First-principles data

When Ta8Te3 (R-3m) is calculated with optPBE-vdW, the E_form is 0.36 eV/atom.
When L10 VRh is calculated with PBEsol+DMFT, the maximum PM-phase persistent d-shell moment is 0.371 μB, the maximum short-time (τ = 0) d-shell moment is 1.912 μB and the quasi-particle mass in units of the bare band mass is 1.353.
When La2 O12 Sr2 W2 Zn1 (R-3m) is calculated with HSE06, the calculated direct gap Eg,dir is 4.383 eV.
We ran RPA@r²SCAN on ZrI2 (R3m) and found that its E_form is -1.18 eV/atom. Measurements on ZrI2 (phase not stated) find a formation enthalpy of -259.41 kJ/mol (298 K).
We ran PBEsol on tetragonal BaTiO3 (P4mm) (+3.6% shear strain between [100] and [001]) and found that its optical transition energy (median) is 6.371 eV, its strain energy Es is 4.835 meV atom⁻¹ and its tangential stress is 3.798 GPa.
When Hf2 S1 Se7 W2 (P3m1) is calculated with PET-OMat-S (machine-learned potential) (remark: doubtful: it includes the strain energy of another functional's geometry), the E_form is -0.77 eV/atom.
We ran PET-OMat-S (machine-learned potential) on CoIn6 (P4/mmm) (+1% uniaxial strain along [100]) and found that its strain energy Es is 0.216 meV atom⁻¹ and its uniaxial stress (+ tensile, − compressive) is 0.330 GPa.
We ran r²SCAN+D3(BJ) on H1 I2 Sc1 (R3m) (+3% shear, axes [1-100] and [0001]) (remark: doubtful: the result may have an error that comes from the set-up or the analysis) and found that its average electron effective mass is 1.06 m_0.
We ran HSE06 on Hf1 S2 Se4 Zr2 (P3m1) ((0001)-plane biaxial strain: +1.5%) and found that its strong-absorption edge at α = 10 × 10⁴ cm⁻¹ is 2.145 eV, its reflectivity at 589 nm is 35.87 %, its index of refraction n for 589 nm light is 3.943, its imaginary part of the refractive index at 589 nm is 0.401, its index of refraction n for 193 nm light is 2.302 and its imaginary part of the refractive index at 193 nm is 1.961.
We ran RS-DDH on Cl6 K1 V1 (F-43m) and found that its calculated direct gap Eg,dir is 2.770 eV.
When Al1 In1 S8 W2 (Cm) is calculated with r²SCAN, the average distance from the S site to the atoms in its nearest-neighbour shell is 2.480 Å.
When Co1 Fe1 Ta1 Ti1 (F-43m) is calculated with r²SCAN, the E_form is -0.23 eV/atom.
We ran PBEsol on Pt2 Ti1 Y1 (P4/mmm) (using the YHfPt2 cell parameters) and found that its Debye temperature from elastic constants is 199.1 K.
We ran HSE06 on Ag3 La1 Mg3 Y2 (Amm2) (remark: doubtful: it includes the strain energy of another functional's geometry) and found that its E_form is -0.28 eV/atom.
We ran r²SCAN on O4 Pb1 Sr2 (I4/mmm) and found that its reciprocal of the direction-averaged inverse hole effective mass is 0.915 m_0.
When Ga1 In5 P4 Sb2 (Cm) is calculated with HSE12s, the calculated direct gap Eg,dir is 0.469 eV.